Calculated properties

DFT (r2SCAN) gives cubic Mn2CoAl [F-43m] ((110)-plane biaxial strain: -1.5%) a volume of 12.6 Å³ per atom.

DFT (PBEsol) gives tetragonal CaWS4 [I41/a] a median energy of the optical transitions of 3.528 eV.

DFT (PBEsol) gives orthorhombic Sn3SeTe2 [Immm] a volume of 29.5 Å³ per atom.

r2SCAN+D3(BJ) gives monoclinic TiAsS4 [P2/m] a lattice constant a of 5.730 Å, a lattice constant b of 3.408 Å, a lattice constant c of 6.087 Å, a density of 3.506 g/cm³, a mean distance to the nearest neighbour of 2.426 Å and a β of the conventional cell of 90.56 °.